Cu5GaO3S in P2_1/c was studied in r2SCAN+rVV10, where its volume equals 12 Å³/atom.

Within DFT-r2SCAN, SrP2Se6 in Cmmm is found to have a volume of 30 Å³/atom.

BaMg2In2N4 in C2/m was studied in DFT-r2SCAN, where its volume equals 15 Å³/atom.

Be4BO4N in Cmc2_1 was studied in DFT-r2SCAN, where its volume equals 7 Å³/atom.

Within DFT-r2SCAN, Mg2RhAs in P6_3/mmc is found to have a volume of 17 Å³/atom.

BiCu2InTe4 in P1 was studied in r2SCAN+rVV10, where its volume equals 29 Å³/atom.

Hf3In2Ga in P4/mmm was studied in DFT-r2SCAN, where its volume equals 20 Å³/atom.

Mn2Ga in I4/mmm was studied in DFT-r2SCAN, where its volume equals 15 Å³/atom.

CsCN (cesium cyanide) in R3m was studied in DFT-r2SCAN, where its volume equals 25 Å³/atom.

Within r2SCAN+rVV10, NaZnBi6 in R3m is found to have a volume of 32 Å³/atom.

Cu2Mg2O3 in Pmn2_1 was studied in DFT-r2SCAN, where its volume equals 10 Å³/atom.

LiAlV2S6 in C2 was studied in r2SCAN+rVV10, where its volume equals 20 Å³/atom.